Within HSE06, LiAgAlInS4 (space group I-4) is found to have a theoretical band-gap energy of 3.0 eV.
Within r2SCAN, Au3 Cr1 (space group Pm-3m) ((001)-plane biaxial strain: -1%) is found to have a density of states within about 0.2 eV of the Fermi energy of 0.334 states/eV per atom, an average vF of 6.690 10⁵ m/s, a degree of spin polarisation around EF of -13.81 %, a maximum site-projected spin moment of 4.058 μB, a μ_orb of the most magnetic element of -0.026 μB and a strain energy Es of 1.258 meV per atom.
Ag2 Cu1 Fe1 O8 P2 (space group P-4) was studied in PET-OMat-S (machine-learned potential) (remark: doubtful: it relaxed to a cell whose proportions differ from the given one's by over 8%), where its elastic stiffness c44 equals 17.99 GPa and its Poisson's ratio (Hill) equals 0.368.
RuCuZn2 (space group R-3m) was studied in vdW-DF3-opt2 (remark: doubtful: it includes the strain energy of another functional's geometry), where its ΔE relative to P4/mmm equals 115.3 meV per atom.